formula	symmetry	system	functional	remark	density of states within about 0.2 eV of the Fermi energy [states/eV per atom]
Ge₂PdRuSr	I-4m2, tetragonal	(100) slab, 4.2-Å-thick slab	HSE06	doubtful	0.426
Ba2MgSn6	P-3m1	(10-10) surface, 6.0 Å film	HISS	doubtful	0.353
Mg₂Pt₃Sc₂	R-3m, rhombohedral	-	HSE06	-	0.470
Ni2CuGe4	R-3m	-	BEEF-vdW	-	0.376